Simulation summary

Ga4AsSb3 (space group Cmmm) by r2SCAN => density 6.736 g/cm³, mean distance to the nearest neighbour 2.887 Å, lattice constant a 6.534 Å, lattice constant b 14.36 Å, lattice constant c 3.778 Å, mean distance from the Ga site to its 13 nearest neighbours 3.254 Å
PbZr2Si3 (space group C2/m) by PBE => density 6.916 g/cm³, mean distance to the nearest neighbour 2.618 Å, lattice constant a 15.22 Å, lattice constant b 3.849 Å, lattice constant c 7.773 Å, β of the conventional cell 90.88 °
Ti2HfPb3O9 (space group P4/mmm) by PBE => density 8.728 g/cm³, mean distance to the nearest neighbour 2.149 Å, lattice constant a 4.056 Å, lattice constant c 12.03 Å, mean distance from the Hf site to its 6 nearest neighbours 2.061 Å
Ga5P2As2Sb (space group I-4m2) by LDA => density 5.123 g/cm³, mean distance to the nearest neighbour 2.408 Å, lattice constant a 3.972 Å, lattice constant c 28.03 Å, mean distance from the Ga site to its 4 nearest neighbours 2.432 Å
CrRb2F6 (space group Fm-3m), (001) biaxial strain, ε = +2% by PBEsol => density 3.620 g/cm³, mean distance to the nearest neighbour 2.092 Å, shortest distance from Rb to its first shell of neighbours 3.010 Å, longest distance from Rb to its first shell of neighbours 3.064 Å, strain normal to the (001) plane -2.168 %
MoNaN3 (space group Pm-3m) by LDA => density 4.439 g/cm³, mean distance to the nearest neighbour 2.122 Å, lattice constant a 3.920 Å, mean distance from the N site to its 2 nearest neighbours 1.960 Å
W3ZrSi4 (space group Pmm2) by PBEsol => density 10.23 g/cm³, mean distance to the nearest neighbour 2.546 Å, lattice constant a 3.094 Å, lattice constant b 7.639 Å, lattice constant c 5.187 Å, mean distance from the W site to its first shell of neighbours 2.790 Å
zinc telluride (ZnTe) (space group R3m) by PBE => density 5.432 g/cm³, mean distance to the nearest neighbour 2.674 Å, lattice constant a 4.371 Å, lattice constant c 10.69 Å, shortest distance from Zn to another atom 2.674 Å [experiment: ZnTe (F-43m): density 5.51 g/cm³ (300 K)]
In2Zr4CN (space group P-3m1) by PBEsol => density 7.353 g/cm³, mean distance to the nearest neighbour 2.478 Å, lattice constant a 3.313 Å, lattice constant c 14.74 Å, mean distance from the Zr site to its 3 nearest neighbours 2.267 Å
Sn4As (space group I4/mmm) by PBE => density 6.935 g/cm³, mean distance to the nearest neighbour 3.150 Å, lattice constant a 3.610 Å, lattice constant c 20.20 Å, mean distance from the Sn site to its first shell of neighbours 3.354 Å
SnNbS3Se (space group P3m1) by PBE+D3(BJ) => density 5.079 g/cm³, mean distance to the nearest neighbour 2.549 Å, lattice constant a 3.546 Å, lattice constant c 11.62 Å, mean distance from the Nb site to its 6 nearest neighbours 2.511 Å
TlSbSn2O6 (space group Amm2) by PBEsol => density 7.936 g/cm³, mean distance to the nearest neighbour 2.102 Å, lattice constant a 8.122 Å, lattice constant b 5.762 Å, lattice constant c 5.898 Å, mean distance from the Sn site to its 4 nearest neighbours 2.043 Å
HfLa2BaO6 (space group R32) by PBEsol => density 6.618 g/cm³, mean distance to the nearest neighbour 2.171 Å, lattice constant a 6.226 Å, lattice constant c 15.46 Å, mean distance from the La site to its 6 nearest neighbours 2.399 Å
NbTaTiC3 (space group P-3m1), P-3m1 chemical order, 0% hetero-pairs by PBEsol => density 9.294 g/cm³, mean distance to the nearest neighbour 2.194 Å, lattice constant a 3.114 Å, lattice constant c 15.22 Å
vanadyl trifluoride (VOF3) (space group P-421m) by PBE+D3(BJ) => density 3.017 g/cm³, mean distance to the nearest neighbour 1.728 Å, lattice constant a 8.162 Å, lattice constant c 4.096 Å, shortest distance from V to another atom 1.593 Å [experiment: VOF3 (phase not stated): density 2.459 g/cm³ (293 K, pycnometry)]
NbHfCN (space group R3m) by PBE => density 10.68 g/cm³, mean distance to the nearest neighbour 2.246 Å, lattice constant a 3.191 Å, lattice constant c 15.73 Å, mean distance from the Hf site to its 6 nearest neighbours 2.267 Å
Cu3NiIr2 (space group P-3m1) by PBE => density 13.56 g/cm³, mean distance to the nearest neighbour 2.574 Å, lattice constant a 2.663 Å, lattice constant c 12.64 Å, mean distance from the Ir site to its 12 nearest neighbours 2.649 Å
WMoO4 (space group Pc) by PBE => density 9.222 g/cm³, mean distance to the nearest neighbour 2.042 Å, lattice constant a 4.893 Å, lattice constant b 4.655 Å, lattice constant c 5.623 Å, β of the conventional cell 104.8 °
cubic PbHfO3 (space group Pm-3m) by PBE (remark: doubtful) => density 10.04 g/cm³, mean distance to the nearest neighbour 2.249 Å, mean distance from the Hf site to its 6 nearest neighbours 2.077 Å
SnCdAg2S4 (space group I-42m) by r2SCAN => density 4.860 g/cm³, mean distance to the nearest neighbour 2.471 Å, lattice constant a 5.741 Å, lattice constant c 11.92 Å, mean distance from the Ag site to its 4 nearest neighbours 2.546 Å [experiment: SnCdAg2S4 (orthorhombic): density 4.9521 g/cm³ (X-ray density)]
SnNa2CSbO7 (space group P21/m) by PBEsol => density 3.728 g/cm³, mean distance to the nearest neighbour 1.801 Å, lattice constant a 5.686 Å, lattice constant b 7.236 Å, lattice constant c 8.890 Å, β of the conventional cell 90.80 °
W2P (space group I41/amd) by PBE => density 13.92 g/cm³, mean distance to the nearest neighbour 2.447 Å, lattice constant a 4.812 Å, lattice constant c 8.215 Å, mean distance from the W site to its 5 nearest neighbours 2.547 Å
Ti2HfBa3O9 (space group P4/mmm) by r2SCAN => density 6.878 g/cm³, mean distance to the nearest neighbour 2.169 Å, lattice constant a 4.068 Å, lattice constant c 12.11 Å, mean distance from the Hf site to its 6 nearest neighbours 2.062 Å
NiZnO2 (space group R-3m) by PBEsol => density 6.957 g/cm³, mean distance to the nearest neighbour 2.095 Å, lattice constant a 2.984 Å, lattice constant c 14.49 Å, mean distance from the Zn site to its 6 nearest neighbours 2.122 Å